Simulation summary

| Formula | Space group | System | Theory | Result |
|---|---|---|---|---|
| Hf2Co3Ni4 | C2/m | -2.4% biaxial strain in the (010) plane | SevenNet-l3i5 (machine-learned potential) | average volume per atom 12.5 Å³/atom |
| MoMnNi<sub>6</sub> | P-6m2, no. 187 | - | MACE-MPA-0 (machine-learned potential) | softest optical mode frequency at q = 0 (negative if unstable) 119.5 cm⁻¹ |